Computed values

We ran r2SCAN on SrCaN4 in C2 (uniaxial strain ∥ [010]: +2%) (remark: without LO-TO splitting) and found that its highest phonon wavenumber at q = 0 (without LO–TO splitting) is 1598 cm⁻¹.

When spinel magnesium indium selenide is calculated with PBEsol (remark: without LO-TO splitting), the highest phonon wavenumber at q = 0 (without LO–TO splitting) is 256 cm⁻¹.